Formula & Space group & System & Theory & Volume [Å³ per atom] \\
\hline
EuUO4 & Cmmm, orthorhombic & - & r2SCAN & 15.6 \\
W2B3 & Cmcm, orthorhombic & - & r2SCAN & 9.4 \\
Sr21B6N20 & Pm & - & r2SCAN & 18.4 \\
LaThSe2 & R-3m, rhombohedral & - & r2SCAN & 27.2 \\
CuScI4 & C2/m, monoclinic & - & r²SCAN+D4 & 34.2 \\
B7AsO12 & P3_1, trigonal & - & r2SCAN & 10.1 \\
Al4Zr12N9 & P-62m, hexagonal & - & r2SCAN & 14.1 \\
YCo3Al2 & P6222 & - & r2SCAN & 15.2 \\
TiNi6Pt4ZnAl8 & I-4, tetragonal & - & PBEsol & 12.9 \\
SrPtC4 & P6/mmm & - & r2SCAN & 15.2 \\
Pd3PtAs8 & P2_1/c, monoclinic & - & r²SCAN+rVV10 & 18.0 \\
UNF3 & P2_12_12_1, orthorhombic & no spin & r²SCAN+rVV10 & 13.1 \\